[TASK] a Si vacancy near the interface of SiO2 on 4H-SiC(11-20), 5.3 Å into the 4H-SiC from interface 2, at a site bonded to 4 C (remark: one site in one model; shallow levels aren't counted; the defect moves or rebonds away from this site): most stable defect charge state at the valence-band edge of 4H-SiC = 2 e, stable charge q for a Fermi energy at the 4H-SiC conduction-band edge = -3 e